## 2H-MoSe2 (P63/mmc) with Os on 4.17% of the Mo sites (6.7×10²⁰ cm⁻³), bulk layered crystal, periodic array of neutral dopants, at the undoped r2SCAN+rVV10 lattice, site symmetry mm2, no spin-orbit coupling
TASK on r²SCAN+rVV10 geometries results
remark: not checked against measurements; another form is close in energy, and other methods may prefer it; other states lie between the host-like edges
calculated change in the band gap on doping (between the host-like band edges): 0.069 eV

## OsAl (Pm-3m), neutral Os vacancy
RPBE on r²SCAN geometries results
remark: not checked against measurements
formation energy (against bulk Os): 1.25 eV

## MoCl$_{5}$/m-HfO$_{2}$(001) (clean surface), adsorbed as the whole molecule, 0.95 per square nanometre
ωB97M-V//r²SCAN+rVV10 results
remark: not checked against measurements; the surface is metastable, as it has a lower form
adsorption energy (negative if bound): -4.03 eV

## one F atom replacing one O atom in amorphous In-Ga oxide (In:Ga atomic ratio 1:1), site: O, original coordination: 2 Ga (1.84, 1.84 Å) + 1 In (2.18 Å), Fermi level: CBM, reference states: ½F$_{2}$ and ½O$_{2}$
r2SCAN results
remark: a learned potential made the glass; not checked against measurements; one site in one model; includes a lasting rearrangement of the glass
formation energy (charge +1): -0.56 eV

## Rh(111) with an adatom, reaction Rh(acac)3* → Rh(acac)3(g) at the added Rh atom (originally bonded to 3 Rh), 1.55 nm² cell
RPBE//r²SCAN+rVV10 results
remark: not checked against measurements; a state may be metastable; crowded by its periodic images; its electronic state is in doubt; r2SCAN+rVV10's magnetism here may be an artefact
desorption energy of the etch product: -1.93 eV

## formation of CH$_{3}$* and OH* from CH$_{3}$OH* on iridium (111) precovered with CH$_{2}$CHCH$_{2}$ at an areal density of 2.9 × 10¹⁴ cm⁻², supercell area of 1.03 nm²
RPBE//rev-vdW-DF2 results
remark: the program warned about an electronic state; a lower path, on which other bonds change too, may exist; it binds differently on the clean surface
energy of the transition state less that on the clean surface, both relative to the gas: 0.36 eV

## Mo$_{2}$C (dimolybdenum carbide) (Pbcn, #60), diffusion of interstitial S, S sits on an C site and kicks that C out at equilibrium, highest saddle for migration in the (010) plane, coordination 6 Mo, 2 C, off-site C host atoms
r2SCAN results
shortest S-Mo distance: 2.24 Å
shortest S-C distance: 2.73 Å
distance of S from the nearest ideal Mo site (an occupied one): 1.89 Å
distance of S from the nearest vacated C site: 2.0 Å

## Co (cobalt) (P6$_{3}$/mmc, #194), (6-1-50) facet, miscut from (10-10), no reconstruction, short first interlayer spacing on the terrace, second-lowest-energy step-edge termination (PBEsol), minimum coordination number 5 at Co
LDA on rescaled PBEsol geometries results
remark: not checked against measurements
work function: 4.89 eV
observed: Co (phase not stated): work function = 5 eV (clean surface in vacuum)

## beta-Si3N4 (P63/m), C on N's site next to Mg on Si's site, charge 0, spin 1/2, on the N site with 3 Si at a mean 1.73 Å, about C1 symmetry, nucleus: Si with 4 N at 1.71 to 1.89 Å, 2.68 Å from the atom with the most spin
DD-PBE0 on HSE06 geometries results
remark: the isotropic part lacks core polarization
isotropic ²⁹Si hyperfine coupling a: -18.3 MHz
axial ²⁹Si hyperfine coupling b (A∥ = a + 2b): -2.09 MHz

## clean rutile SnO$_{2}$ (110) surface, ordered monolayer of the carboxylic acid C7HF5O2 (R-COOH → RCOO* + H*, R = pentafluorophenyl, H* on a surface anion), 2-molecule cell, 3.11 molecules/nm²
r²SCAN+rVV10 on rev-vdW-DF2 geometries results
remark: not checked against measurements; sensitive to the slab's thickness
reaction energy per molecule (from the uncoated surface and the gas, negative if favourable): -3.08 eV

## AlH$_{2}$I* on Al-terminated NiAl(100)
rev-vdW-DF2 results
remark: this method missed its lab check on binding energies
harmonic free energy of adsorption at 10 Pa (200 °C): -1.51 eV
harmonic free energy of adsorption at 10 Pa (300 °C): -1.24 eV
harmonic free energy of adsorption at 10 Pa (400 °C): -0.97 eV

## otherwise H-passivated (111) surface of Si, band of the Si-Si stretch of SiH bonded to two Cl and Si (mixed with the symmetric Si-Cl stretch of Cl bonded to Si; motion of the slab's own bonds; one mode per cell) at the reacting site after the step SiH2Cl2(g) → SiHCl2* + H* (at two neighbouring top atoms (bare Si and bare Si)), 1.2 nm² surface cell
r²SCAN+rVV10 results
remark: the product may have lower forms
mean length of the stretching bonds: 2.338 Å
Cartesian force constant between the bond's two atoms (along the bond): 9.1 eV/Å²

## m-zirconium dioxide, Ir at the Zr position (Ir$_\text{Zr}$), charge -2, spin 1/2, about C1 symmetry, nucleus: Zr with 7 O at 2.05 to 2.34 Å, 3.63 Å from the atom with the most spin
HSE06 results
remark: hardly checked against measurements for such a metal; this charge is never the stable one; the isotropic part is numerically unsure by about 3 MHz; the isotropic part lacks core polarization
isotropic ⁹¹Zr hyperfine coupling a: -11.4 MHz

## vapor-phase conversion of HfCl$_{4}$ and BBr$_{3}$ into HfBrCl$_{3}$ and BBr$_{2}$Cl by exchange of ligands
transition-state theory with Eckart tunneling on PBE0-D3(BJ)//ωB97X-D3(BJ) results
remark: not checked against measurements
log10 of the rate constant in cm³ molecule⁻¹ s⁻¹ (100 °C, high-pressure limit): -15.8
log10 of the rate constant in cm³ molecule⁻¹ s⁻¹ (200 °C, high-pressure limit): -15.6
log10 of the rate constant in cm³ molecule⁻¹ s⁻¹ (300 °C, high-pressure limit): -15.5
log10 of the rate constant in cm³ molecule⁻¹ s⁻¹ (400 °C, high-pressure limit): -15.4

## V_O in a-Ga-Zn-O (Ga:Zn = 1:1), simulation cell of 162 atoms, sample ID 4
HISS + transition-state theory with r²SCAN prefactors results
remark: a learned potential made the glass; not checked against measurements; corrected for the glass's own relaxation
log10 of the defect's diffusivity in cm²/s (at 100 °C, Fermi level at the conduction band minimum, with trapping at charge 0): -39.8
log10 of the defect's diffusivity in cm²/s (at 200 °C, Fermi level at the conduction band minimum, with trapping at charge 0): -31.2
log10 of the defect's diffusivity in cm²/s (at 300 °C, Fermi level at the conduction band minimum, with trapping at charge 0): -25.6
log10 of the defect's diffusivity in cm²/s (at 400 °C, Fermi level at the conduction band minimum, with trapping at charge 0): -21.6

## corundum (aluminum oxide), S at the O position (S$_\text{O}$), charge +1, spin 1/2, about C2 symmetry, nucleus: O with 4 Al at 1.87 to 2.07 Å, 2.69 Å from the atom with the most spin, mean of 2 alike
HSE06 results
remark: this charge is never the stable one
net p spin on the atom (in its PAW sphere): 0.070 electrons

## 2H-molybdenum ditelluride (P6$_{3}$/mmc, #194), K at the Mo position (K$_\text{Mo}$)
G₀W₀@r²SCAN + r²SCAN+rVV10 relaxation energies results
remark: a charge may not be stable; not converged with the cell's size; not checked against measurements
transition level above valence band (+1/0): 0.01 eV

## In(OH)$_{2}$(H$_{2}$O)–AsH$_{2}$ + H$_{3}$O⁺(aq) (In–As acid hydrolysis, InAs cluster model), hydrolysis reaction, 3 additional explicit waters, etchant concentration 1 mol/L
DLPNO-CCSD(T)/CBS//B3LYP-D4 plus ωB97M-V/SMD solvation results
remark: this method missed its lab check; the change with temperature is unreliable; the metal has fewer neighbors than in many solids, so may react far more easily than its film; the metal may hold too few waters; ωB97M-V's barriers on metals are below measured ones
log10 of the Eyring rate per bond in s⁻¹ (80 °C, 1 mol/L of etchant): -3.0
log10 of the Eyring rate per bond in s⁻¹ (160 °C, 1 mol/L of etchant): 0.0

## zinc blende gallium arsenide (F-43m, #216), defect pair of Si at the Ga position and an As antisite on the Ga site (Si$_\text{Ga}$–As$_\text{Ga}$), Cs geometry, charge q = +1
HSE06 at r²SCAN's lattice results
remark: the cell may be too small
mean distance from Si to 4 As neighbours (for the defect's Si, 64-site cell, one k-point): 2.365 Å

## aqueous cleavage of the Si-C bond of Si(OH)F2-CH2SiH3 (a cluster model of SiC or SiCO) by water (helped by ethylenediamine), plus 3 explicit H2O, etchant conc. 1 M, proceeding associatively
ωB97M-V/SMD//B3LYP-D4 results
remark: this method missed its lab check
gas-phase electronic part of the Gibbs energy barrier at 25 °C: 175.5 kJ/mol
continuum solvation part of the Gibbs energy barrier at 25 °C: -38.4 kJ/mol
zero-point part of the Gibbs energy barrier at 25 °C: -6.0 kJ/mol
thermal enthalpy part of the Gibbs energy barrier at 25 °C: -0.6 kJ/mol
entropic (-TΔS) part of the Gibbs energy barrier at 25 °C: 0.8 kJ/mol

## gaseous Al(hfac), name: (hexafluoroacetylacetonato)aluminium
binary-encounter-Bethe (BEB) theory on Hartree-Fock orbitals with an ωB97M-V threshold results
remark: this method missed its lab check
peak total electron-impact ionization cross section: 17.2 Å²

## single Ga atom on freestanding 1T-ZrS$_{2}$ monolayer with two S vacancies at nearest sites on opposite faces
HSE06+rVV10 on r²SCAN+rVV10 geometries results
remark: not checked against measurements; may not be converged; the empty opening is metastable; assumes that the spin changes freely
barrier to pass through the sheet from where it lands: 0.21 eV

## 4H-SiC (P63mc), O on C's site next to Ti on Si's site, 4H polytype, charge +1, spin 1/2, on the hexagonal site of C and the quasi-cubic site of Si, about Cs symmetry, nucleus: Si with 4 C at 1.83 to 1.91 Å, 3.11 Å from the atom with the most spin, mean of 2 alike
HSE06 results
remark: the isotropic part lacks core polarization
isotropic ²⁹Si hyperfine coupling a: -24.0 MHz
axial ²⁹Si hyperfine coupling b (A∥ = a + 2b): -1.25 MHz

## Mg on Ga's site with added H near the interface of Si3N4 on the polar faces of Al0.25Ga0.75N, 3.1 Å into the Al0.25Ga0.75N from interface 1, the metal face, (0001), of Al0.25Ga0.75N against Si3N4
HSE06 results
remark: one site in one model; shallow levels aren't counted; its depth differs with its charge
stable charge across the gap of Al0.25Ga0.75N: 0.00 e

## B4 zinc oxide, Cr at the Zn position (Cr$_\text{Zn}$), charge +1, spin 3/2, about Cs symmetry, nucleus: O with 1 Cr at 1.91 Å and 3 Zn at 1.99 to 2.04 Å, 1.91 Å from the atom with the most spin, mean of 2 alike
HSE06 results
isotropic ¹⁷O hyperfine coupling a: -8.87 MHz
axial ¹⁷O hyperfine coupling b (A∥ = a + 2b): -2.51 MHz
quadrupole coupling eQVzz/h of ¹⁷O: 1.15 MHz
field-gradient asymmetry η: 0.82
net spin on the atom (in its Voronoi cell): 0.052 electrons
net s spin on the atom (in its PAW sphere): 0.003 electrons

## W$_{2}$C (ditungsten carbide) (P-31m, #162), O bound to the C vacancy, energetically preferred site on the carbon sublattice, oxygen adjacent to 4 W and 2 C
PBEsol on rescaled r²SCAN geometries results
remark: not checked against measurements; includes the vacancy's move to another kind of site
binding energy of interstitial O to the vacancy (positive if they attract, without zero-point energy): 0.82 eV
binding energy of interstitial O to the vacancy (positive if they attract, with zero-point energy from r2SCAN): 0.81 eV

## HfZrO$_{4}$ (HZO) (Pc, #7), Hf vacancy defect (Vac$_\text{Hf}$), net spin moment: 1 μB for charge -3, 0 μB for charge -4
HSE06 results
remark: one charge is never the lowest (negative U); the carrier changes its orbital on the way; the host also self-traps holes; from an extrapolated curve; such barriers missed their lab check, and real ones can be far lower
classical capture barrier from the configuration-coordinate curves (hole capture at charge -4): 0.01 eV

## amorphous InGaZnO$_{4}$ with 6.9 OH/nm², band of the O-H stretch of hydrogen-bonded OH bonded to two Zn (one mode per cell) at the reacting site before the step O-H* + O-AlCl2* → (O)2AlCl* + HCl (earlier: AlCl3 monomer binds at O-H and loses Cl as HCl), 1.2 nm² surface cell
PBEsol results
remark: not checked against measurements; one small patch, and a learned potential made the glass; other bonds also changed, which the equation doesn't show
infrared intensity (per cell, field normal to the surface): 21 km/mol

## GaN/Si$_{3}$N$_{4}$ heterostructure formed on the polar surfaces of GaN, N atom (bonded to 1 Si at 1.94 Å and 3 Ga at 1.98 to 2.12 Å; 1.9 Å from the defect's centre; 0.6 Å into the GaN from the interface at the N face (000-1) of GaN) at a Si dangling bond (backed by three N) (charge +1; 0.6 Å into the amorphous Si3N4 from the interface at the N face (000-1) of GaN) in a stack
HSE06 results
remark: one small model of the interface
intrinsic-atomic-orbital (IAO) charge of N (ground state): -0.89 e

## silanol-terminated SiO$_{2}$ (α-cristobalite, (101) face) with 4.9 single ≡Si–OH sites per nm², C atom (in C4H15HfN2O3Si; bonded to 3 H and N; C-N 1.45 Å) of the adsorbed product of the step Hf-O-H* + SiH(NMe2)3 → Hf-O-SiH(NMe2)2* + HNMe2 (earlier: HfCl4 binds at O-H and loses Cl as HCl, then H2O replaces the grafted group's Cl with OH, releasing HCl (three times)), adsorbate coverage of 0.61 per nm²
PBEsol ΔSCF on r²SCAN+rVV10 geometries results
remark: not checked against measurements; the product may have lower forms
core-level C 1s binding-energy shift (relative to C bonded to 3 H and N in gaseous SiH(NMe2)3): -0.18 eV

## splitting of the silicon–nitrogen bond of SiF$_{2}$-NH in the SiF$_{2}$NH(SiH$_{2}$NH) ring, a molecular model of silicon nitride, on reaction with HF in water, plus 3 explicit H2O, etchant conc. 1 M, proceeding associatively
PBE0-D3(BJ)/SMD//B3LYP-D4 results
remark: this method missed its lab check
Gibbs energy of the reactant complex relative to the separated reactants (25 °C): 26.9 kJ/mol
Gibbs energy of the first transition state relative to the separated reactants (Si-F forms and H transfer, 25 °C): 33.2 kJ/mol
Gibbs energy of the first intermediate relative to the separated reactants (adduct, 25 °C): 15.7 kJ/mol
Gibbs energy of the second intermediate relative to the separated reactants (adduct, 25 °C): -71.8 kJ/mol
Gibbs energy of the product complex relative to the separated reactants (25 °C): -127.1 kJ/mol

## amorphous In-Ga-Zn oxide (In:Ga:Zn = 2:1:1), O atom (neighbours Zn at 1.95 Å (which has 4 O), Zn at 1.97 Å (4 O), In at 2.13 Å (6 O), In at 2.21 Å (6 O)), defect-free, quenched sample 5, 1 eV broadening, energy scale calibrated to ZnO's measured peak
LAK with a full core hole on r²SCAN geometries results
remark: such values missed their lab check; a learned potential made the glass
onset of the O K-edge absorption (where the cross-section reaches 0.25 Mb): 532.20 eV
centroid of the O K-edge absorption (over 528 to 548 eV): 538.29 eV
peak energy of the O K-edge absorption (1st of 2 peaks): 534.4 eV
peak energy of the O K-edge absorption (2nd of 2 peaks): 538.1 eV